Q: What does hybrid DFT (HSE06) give for Ag1 Au1 Hf8 Rh2 (I4/mmm, tetragonal) (-3% biaxial strain in the (110) plane, other dimensions held)?
A: The computed band gap is 0.00 eV.

Q: What does DFT (PBEsol) give for Bi1 P1 Sc2 (P6_3/mmc, hexagonal) (+1% biaxial strain in the (11-20) plane)?
A: The density of states within about 0.2 eV of the Fermi level is 0.655 states/eV per atom, the energy relative to the unstrained cell is 0.545 meV/atom and the mean in-plane stress, positive in tension is 0.553 GPa.

Q: What does OFR2 give for MnSi4 (Im-3m)?
A: The density of states within about 0.2 eV of the Fermi level is 0.545 states/eV per atom, the spin polarisation near the Fermi level is -21.68 % and the largest spin moment on one atom is 1.310 μB.

Q: What does PET-OMAD-S (machine-learned potential) give for α-quartz GeO2 (P3_121, trigonal) (+3% biaxial strain in the (0001) plane, other dimensions held)?
A: The energy relative to the unstrained cell is 5.493 meV/atom and the mean in-plane stress, positive in tension is 2.054 GPa.

Task: estimate the DFT (PBEsol) result for C1 Hf1 Nb1 Zn1 (P-3m1, trigonal).
Answer: volume 15.1 Å³/atom

Task: estimate the r2SCAN+D3(BJ) result for As3 Br4 Cd4 Sb1 (Cm, monoclinic) (remark: doubtful: it relaxed to a cell whose proportions differ from the given one's by over 8%).
Answer: energy of formation -0.60 eV/atom

Task: estimate the DFT (r2SCAN) result for Ta4ON (I-4m2) (on the lattice of Ta4CN).
Answer: resistivity from phonons at 300 K (in the basal plane) 28.64 μΩ cm, resistivity from phonons at 300 K (along c) 38.01 μΩ cm, electron-phonon coupling constant λ 0.682 and electrons' mean free path at 300 K 4.654 nm

Q: What does DFT (PBEsol) give for Ga4 Hg1 P4 S1 (R3m, rhombohedral) (remark: doubtful)?
A: The mean electronic relative permittivity is 10.57, the mean lattice thermal conductivity at 300 K is 9.038 W/(m K), the lattice thermal conductivity across the c axis at 300 K is 12.31 W/(m K), the lattice thermal conductivity along the c axis at 300 K is 2.494 W/(m K), the mean lattice thermal conductivity at 300 K with a single isotope of each element is 9.480 W/(m K) and the long-wavelength refractive index (mean over directions) is 3.251.

Q: What does DFT (r2SCAN) give for MgScInGa (Pmmm)?
A: The phonon-limited resistivity at 300 K is 9.4 μΩ cm.

Task: estimate the CAM-B3LYP result for Ba1 F1 Na1 S1 (P4/nmm, tetragonal).
Answer: computed smallest direct gap 7.312 eV

Task: estimate the MS2 result for Hf1 Mo2 Si6 (C222, orthorhombic).
Answer: energy of formation -0.33 eV/atom

Task: estimate the DFT (r2SCAN) result for Al3 Rh1 Ru3 Ti1 (Amm2, orthorhombic).
Answer: energy of formation -0.91 eV/atom

Q: What does sX-LDA give for Cu1 In2 (I4/mcm, tetragonal) (on the lattice of AuIn2)?
A: The density of states within about 0.2 eV of the Fermi level is 0.312 states/eV per atom.

Task: estimate the Stillinger-Weber (force field) result for Cd1 Se1 Te2 Zn2 (P3m1, trigonal) (remark: without LO-TO splitting).
Answer: top optical phonon 301 cm-1

Task: estimate the DFT (PBEsol) result for Pd5Ag3 (Cmmm) (remark: without LO-TO splitting).
Answer: top optical phonon 212 cm-1

Task: estimate the DFT (r2SCAN) result for S2 Se1 Zn3 (P6_3mc, hexagonal).
Answer: lowest optical phonon at the zone centre (negative if imaginary) 36.58 cm⁻¹, mean lattice thermal conductivity at 300 K 17.91 W/(m K), lattice thermal conductivity across the c axis at 300 K 19.34 W/(m K), lattice thermal conductivity along the c axis at 300 K 15.05 W/(m K) and mean lattice thermal conductivity at 300 K with a single isotope of each element 18.83 W/(m K)

Task: estimate the PET-OMAD-S (machine-learned potential) result for As1 In3 P2 (Pmn2_1, orthorhombic).
Answer: elastic Debye temperature 268.4 K

Q: What does optB86b-vdW give for Br6 Li2 Re1 (R-3, rhombohedral) (remark: not the ground state; doubtful)?
A: The hole mass (harmonic mean over directions) is 2.052 m_e.

Task: estimate the hybrid DFT (HSE06) result for Ru3 Si2 Zr1 (P6/mmm, hexagonal).
Answer: elastic constant C33 403.3 GPa, elastic constant C44 132.0 GPa, Poisson's ratio (Hill average) 0.285, longitudinal speed of sound in a polycrystal 6.877 km/s, transverse speed of sound in a polycrystal 3.771 km/s and elastic Debye temperature 507.4 K

Task: estimate the DFT (LDA) result for ordered In0.25Al0.75As0.5Sb0.5 (R3m, rhombohedral).
Answer: lowest optical phonon at the zone centre (negative if imaginary) 40.37 cm⁻¹

Task: estimate the MS0 result for Cu2Ge (Fm-3m).
Answer: energy of formation 0.09 eV/atom

Q: What does DFT (r2SCAN) give for CaIn2Ge2 (P-3m1)?
A: The density of states within about 0.2 eV of the Fermi level is 0.099 states/eV per atom, the Drude plasma energy (mean over directions) is 1.702 eV, the Drude plasma energy (in the basal plane) is 1.913 eV, the Drude plasma energy (along c) is 1.174 eV, the resistivity times mean free path, ρλ (mean over directions) is 99.47 10⁻¹⁶ Ω m² and the resistivity times mean free path, ρλ (in the basal plane) is 82.57 10⁻¹⁶ Ω m².

Task: estimate the DFT (r2SCAN) result for Br1 Cl3 Cs1 O1 V1 (P1, triclinic) (-2% biaxial strain in the (100) plane).
Answer: lattice constant a 5.553 Å, lattice constant b 6.171 Å, lattice constant c 6.898 Å, density 3.201 g/cm³, mean distance to the nearest neighbour 2.265 Å and shortest distance from Cl to its first shell of neighbours 2.249 Å

Q: What does DFT (LDA) give for Ga1 Ni1 Sc2 (P4/mmm, tetragonal)?
A: The volume is 16.1 Å³/atom.